Calculated properties

Task: estimate the r2SCAN+U result for Sr2MnUO6 (P21/c) (at 300 K).
Answer: lattice thermal conductivity 3.0 W/(m K), isotopically pure lattice thermal conductivity 3.0 W/(m K), lattice thermal conductivity in 100 nm grains 2.3 W/(m K), lattice thermal diffusivity 1.2 mm²/s, isochoric heat capacity 2.45 MJ/(m³ K) and heat capacity weighted anharmonic linewidth percent of frequency 3.4

Q: What does r2SCAN+U+rVV10 give for FeOF3 (P-1)?
A: The mean on site force constant (Fe) is 327 N/m, the mean on site force constant (O) is 414 N/m and the mean on site force constant (F) is 133 N/m.